Simulation summary

amorphous Ga-Zn-O with Ga:Zn = 5:1, Ga atom (bonded to 4 O; 3.24 Å from the defect) at interstitial H (charge -1; as H on metal; nearest metals Ga at 1.6 Å, Zn at 1.9 Å, Ga at 3.0 Å, Ga at 3.2 Å and Ga at 3.2 Å)
functional: LAK on r2SCAN geometries
remark: such values missed their lab check; a learned potential made the glass; usually not the lowest form at this charge
⁷¹Ga quadrupolar coupling constant C_Q: 11.8 MHz

decomposition of adsorbed Si(CH₃)₃(OC(CH₃)(CHC(CH₃)(O))) to adsorbed acetylacetonate and adsorbed Si(CH₃)₃ on Pt(111), acac: acetylacetonate
functional: harmonic transition-state theory on RPBE//rev-vdW-DF2
log10 of the reverse reaction rate per site in s⁻¹ at unit coverages and 300 °C: -2.0
log10 of the fraction of gas-phase collisions with the surface that lead to reaction at 300 °C: -27.5